Simulation summary

According to HISS, Li3Tl (Fm-3m) (-0.5% biaxial strain in the (111) plane) has a lowest zone-center optical phonon frequency (negative if imaginary) of 185.2 cm⁻¹. According to PET-MAD-S 1.6 (machine-learned potential), K3H2F (P-3m1) has a lowest zone-center optical phonon frequency (negative if imaginary) of 81.19 cm⁻¹. According to r2SCAN, MgCd2Se3 (Cmc21) (+2% biaxial strain in the (001) plane) has a lowest zone-center optical phonon frequency (negative if imaginary) of 40.55 cm⁻¹. At the rVV10 level, Sn2TiS2Se4 (P-3m1) shows a lowest zone-center optical phonon frequency (negative if imaginary) of -119.8 cm⁻¹.